DFT results

Calculations on a N(i)-N(i) pair in monoclinic HfO2 (space group P21/c) (defect charge +2, O site with CN = 3, host d(O–Hf) = 2.04–2.14 Å) with r²SCAN (remark: such values missed their lab check) yield an initial-state chemical shift of the oxygen 1s binding energy for one atom 4.6 Å from the centre of the defect, referenced to the perfect lattice of 0.69 eV.
Calculations on a Hf(In)-F(i) pair in InGaZnO4 (space group P2/m) (row-ordered Ga/Zn, charge state 0, at the In site coordinated by 6 O (2.17–2.23 Å)) with r²SCAN (remark: such values missed their lab check) yield an O 1s core-electron binding energy shift ΔCEBE referenced to defect-free bulk (initial-state model, mean of 2 atoms at a distance of 3.4 Å from the defect centre) of -0.14 eV, an O 1s core-electron binding energy shift ΔCEBE referenced to defect-free bulk (initial-state model, mean of 2 atoms at a distance of 4.4 Å from the defect centre) of 0.36 eV and an initial-state chemical shift of the oxygen 1s binding energy for one atom 4.9 Å from the centre of the defect, referenced to the perfect lattice of 0.42 eV.